F-terminated wurtzite ZnO(10-10) with 11.9 F/nm², reaction Zn* + F* + Sn(acac)2(g) → Zn(acac)* + SnF(acac)(g) at a top Zn atom (originally bonded to 4 F and 1 O), 1.34 nm² slab cell by RPBE//r2SCAN+rVV10 (remark: not checked against measurements; the surface is metastable, as it has a lower form) -> ligand-uptake reaction energy 0.23 eV
fluorinated m-ZrO<sub>2</sub>(-111), F areal density 18.0 × 10¹⁴ cm⁻², reaction Zr(HCOO)3* + F* + HCOOH(g) → Zr(HCOO)4* + HF(g) at a top Zr atom (originally bonded to already come out onto the surface, 6.4 Å from its site, and has 6 F), on a reconstructed surface, cell area 1.33 nm² by ωB97M-V//r2SCAN+rVV10 (remark: not checked against measurements; includes a rearrangement of the surface; the surface has many rebuilt forms, and lower ones may exist; the surface is metastable, as it has a lower form) -> ligand-uptake reaction energy 0.00 eV
amorphous AlOF, reaction AlCl2* + F* + SiCl4(g) → AlCl3* + SiFCl3(g) at a top Al atom (originally bonded to 4 F and 2 O), in a rebuilt form of the surface, 1.39 nm² cell by ωB97M-V//r2SCAN+rVV10 (remark: not checked against measurements; a state may be metastable; one site of one small amorphous model) -> ligand-uptake reaction energy 0.23 eV
a-HfO<sub>2</sub> with an areal fluorine density of 6.7×10¹⁴ cm⁻², reaction Hf* + NH3(g) → Hf(NH3)* at a top Hf atom (originally bonded to 5 F and 1 O), 1.19 nm² slab cell by RPBE//r2SCAN+rVV10 (remark: not checked against measurements; a state may be metastable; one patch of a glass that a learned potential made; the surface is metastable, as it has a lower form) -> ligand-uptake reaction energy -0.37 eV
bare alpha-Al<sub>2</sub>O<sub>3</sub>(0001), reaction Al(acnac)2* + Hacnac(g) → Al(acnac)3* + H* (on O) (acnac = 4-iminopent-2-en-2-olate) at a top Al atom (originally bonded to 3 O), 1.37 nm² slab cell by ωB97M-V//r2SCAN+rVV10 (remark: not checked against measurements; a state may be metastable; crowded by its periodic images) -> ligand-uptake reaction energy -1.77 eV
α-AlF<sub>3</sub>(01-12) at its fivefold-coordinated site, reaction AlBr* + F* + SiBr4(g) → AlBr2* + SiFBr3(g) at a top Al atom (originally bonded to 5 F), 1.92 nm² slab cell by r2SCAN+rVV10 (remark: not checked against measurements; a state may be metastable) -> ligand-uptake reaction energy 0.03 eV
LaF<sub>3</sub>(0001) slab, reaction La* + N2H4(g) → La(N2H4)* at a top La atom (originally bonded to 9 F), 1.33 nm² slab cell by ωB97M-V//r2SCAN+rVV10 (remark: not checked against measurements) -> ligand-uptake reaction energy -1.07 eV
β-ZrF<sub>4</sub> (100) surface, reaction Zr(OCH3)2* + F* + CH3OH(g) → Zr(OCH3)3* + HF(g) at a top Zr atom (originally bonded to 6 F), 1.54 nm² slab cell by RPBE//r2SCAN+rVV10 (remark: not checked against measurements; a state may be metastable) -> ligand-uptake reaction energy 0.95 eV
CdF<sub>2</sub>(111) slab, reaction Cd* + F* + HCl(g) → CdCl* + HF(g) at a top Cd atom (originally bonded to 7 F), 1.50 nm² slab cell by RPBE//r2SCAN+rVV10 (remark: not checked against measurements) -> ligand-uptake reaction energy -0.52 eV
F-terminated bixbyite Y<sub>2</sub>O<sub>3</sub>(111) (3.1 F nm⁻²), reaction Y* + F* + Hhfac(g) → Y(hfac)* + HF(g) at a top Y atom (originally bonded to 3 O and 3 F), 1.94 nm² slab cell by r2SCAN+rVV10 (remark: not checked against measurements; a state may be metastable) -> ligand-uptake reaction energy 0.10 eV
MgCl<sub>2</sub>(10-14) slab, reaction Mg* + pyridine(g) → Mg(py)* (py = pyridine) at a top Mg atom (originally bonded to 5 Cl), 1.56 nm² slab cell by RPBE//r2SCAN+rVV10 (remark: not checked against measurements) -> ligand-uptake reaction energy -0.65 eV
fluorinated β-Ga<sub>2</sub>O<sub>3</sub>(010) with 11.6×10¹⁴ F/cm², reaction Ga(OiPr)2* + F* + iPrOH(g) → Ga(OiPr)3* + HF(g) at a top Ga atom (originally bonded to 3 F and 2 O), 1.37 nm² slab cell by RPBE//r2SCAN+rVV10 (remark: not checked against measurements; a state may be metastable; the surface is metastable, as it has a lower form) -> ligand-uptake reaction energy 1.23 eV